Calculated properties

At the vdW-DF3-opt1 level, Zn$_\text{Ga}$ (next to 4 Sb) in Ga$_{7}$P$_{2}$As$_{2}$Sb$_{3}$ (P1) (substituted fraction x = 1/14) (remark: doubtful: it includes the strain energy of another functional's geometry) shows a substitution energy of 0.3 eV. According to PBEsol, Nb$_\text{Ti}$ in GaTi$_{2}$N MAX phase (substituted fraction x = 1/16) has a substitution energy of 0.9 eV. At the PBEsol level, In$_\text{Sc}$ (site 1 of 3) in Sc$_{5}$Y$_{3}$S$_{8}$ (R-3m) (substituted fraction x = 1/10) shows a substitution energy of 3.2 eV. At the HSE06 level, Pb substituting for In (site 3 of 7) in In7N3P3As (Cm) (1 in 14) shows a substitution energy of 1.8 eV. At the SevenNet-l3i5 (machine-learned potential) level, P$_\text{S}$ (3-fold site) in SnHfS$_{2}$Se$_{2}$ (C2) (substituted fraction x = 1/8) shows a substitution energy of 1.5 eV. According to r²SCAN+SOC, Pb substituting for Sc in ScTe (P63/mmc) (1 in 16) (remark: doubtful: it includes the strain energy of another functional's geometry) has a substitution energy of 2.8 eV. According to r2SCAN, Zn$_\text{Ga}$ in GaCuAg (P-6m2) (substituted fraction x = 1/12) (remark: doubtful) has a substitution energy of -0.3 eV. According to LDA, Hg$_\text{In}$ (6-fold site) in Sn$_{3}$In$_{7}$ (P6$_{3}$mc) (substituted fraction x = 1/28) (remark: doubtful: it includes the strain energy of another functional's geometry) has a substitution energy of -0.2 eV. At the TM level, Ni$_\text{Ir}$ (site 3 of 3) in Ir$_{5}$Ca$_{2}$B$_{4}$ (Fmmm) (substituted fraction x = 1/15) (remark: doubtful: it includes the strain energy of another functional's geometry) shows a substitution energy of 0.6 eV. At the HSE06 level, Cu$_\text{Cd}$ in CdPb$_{3}$SSe$_{3}$ (P1) (substituted fraction x = 1/4) (remark: doubtful: it includes the strain energy of another functional's geometry) shows a substitution energy of 1.6 eV. At the r2SCAN level, Mg substituting for In in Pd2InSb (P-6m2) (1 in 8) (remark: doubtful) shows a substitution energy of 0.0 eV. According to r2SCAN, Ag$_\text{Li}$ in ferroelectric NbLiO$_{3}$ (R3c) (substituted fraction x = 1/8) has a substitution energy of 4.1 eV. According to OFR2, In$_\text{Cr}$ (site 1 of 2) in Cr$_{3}$C$_{2}$ (Cmcm) (substituted fraction x = 1/18) (remark: doubtful: it includes the strain energy of another functional's geometry) has a substitution energy of 4.4 eV. At the HSE06 level, P$_\text{C}$ in rock-salt ThC (substituted fraction x = 1/16) shows a substitution energy of -2.3 eV. According to MS1, Al substituting for Re in K4Re2OCl10 (Fmmm) (1 in 4) (remark: not the ground state; doubtful: it includes the strain energy of another functional's geometry) has a substitution energy of -4.4 eV. At the HSE06 level, Br substituting for Se (site 1 of 2) in Ta2WSe2Te4 (P3m1) (1 in 8) (remark: doubtful: it includes the strain energy of another functional's geometry) shows a substitution energy of 1.2 eV. At the r²SCAN+SOC level, Se$_\text{P}$ (site 2 of 3) in CuSi$_{2}$P$_{3}$ (Cc) (substituted fraction x = 1/18) (remark: doubtful: it includes the strain energy of another functional's geometry) shows a substitution energy of 1.1 eV. At the r2SCAN level, Cd$_\text{Cu}$ in Cu$_{2}$MgGeTe$_{4}$ (I-42m) (substituted fraction x = 1/8) shows a substitution energy of -0.1 eV. According to MS0, Rh$_\text{Pb}$ in plattnerite (PbO$_{2}$) (substituted fraction x = 1/8) (remark: doubtful: it includes the strain energy of another functional's geometry) has a substitution energy of 0.2 eV. At the r²SCAN+rVV10 level, Pb$_\text{In}$ in InAg$_{3}$Au (R3m) (substituted fraction x = 1/7) shows a substitution energy of 0.5 eV. According to SevenNet-l3i5 (machine-learned potential), In substituting for Ga in Ir2ZnGa (Fm-3m) (1 in 8) has a substitution energy of 1.0 eV. At the HSE06 level, Ta$_\text{Nb}$ in NiMoNb$_{2}$ (P4/mmm) (substituted fraction x = 1/16) (remark: doubtful: the result may have an error that comes from the set-up or the analysis) shows a substitution energy of -0.5 eV. According to MACE-MPA-0 (machine-learned potential), Br$_\text{O}$ (site 2 of 4) in Ga$_{2}$CuInO$_{4}$ (P-1) (substituted fraction x = 1/16) has a substitution energy of 2.1 eV. According to SevenNet-l3i5 (machine-learned potential), O$_\text{B}$ (6-fold site) in Ir$_{3}$ZrB$_{4}$ (P6$_{3}$/m) (substituted fraction x = 1/16) has a substitution energy of 0.4 eV.